First-principles data

| crystal | space group | system | method | remark | result |
|---|---|---|---|---|---|
| Ba$_{12}$TiO$_8$(O$_2$)$_6$ (001) | P$\bar{4}$, no. 81 | - | DFT-r2SCAN | from the mean of two faces 0.8 eV apart; the crystal distorts in a learned potential | E$_{vac}$ − E$_{CBM}$ (semilocal DFT) 0.43 eV; semilocal ionization energy 2.69 eV |
| SrLa$_2$Sb$_2$Se$_3$ (001) | P4/nmm, no. 129 | slab: large | the study of adsorption in BEEF-vdW (on RPBE's structures) | - | Bayesian error estimate σ for the adsorption energy of oxygen (BEEF-vdW) 0.34 eV |
| Fe(NO$_3$)$_2$ (iron dinitrate) | P2$_1$/c, no. 14 | - | r2SCAN+U+rVV10 | - | magnetization M 0.00 μB per atom |
| Cu2BeSnS4 | I-4 | - | DFT-HSE06 | - | computed band gap 1.87 eV |
| Lu6Os7Ga16 | Fm-3m | - | DFT-r2SCAN | - | computed band gap 0.00 eV |
| LiTaW$_3$S$_8$ | P6$_3$/mmc, no. 194 | - | DFT-r2SCAN | - | computed band gap 1.24 eV |
| Sc$_{15}$Hf$_7$Al$_{13}$C$_{28}$ | R3, no. 146 | - | DFT-r2SCAN | - | heat of formation -0.67 eV/atom |
| MgSc$_5$N$_6$ | C2/m, no. 12 | - | DFT-r2SCAN | - | heat of formation -1.86 eV/atom |
| CaSb$_2$O$_6$ (calcium metaantimonate) | P6$_3$/mcm, no. 193 | (10$\bar{1}$2) slab | DFT-r2SCAN | - | E$_{surf}$ 1.05 J/m^2 |
| Zr4CoGa | P4/mcc | - | DFT-r2SCAN | - | average volume per atom 19.5 Å³/atom |
| Rb$_3$NdSb$_2$O$_6$ | P$\bar{3}$m1, no. 164 | - | DFT-r2SCAN | - | mass density 4.86 g/cm³; ΔE vs. competing phases -52 meV/atom |
| Cu$_2$Ta$_4$O$_{11}$ | P$\bar{1}$, no. 2 | - | DFT-HSE06 | - | computed band gap 2.00 eV |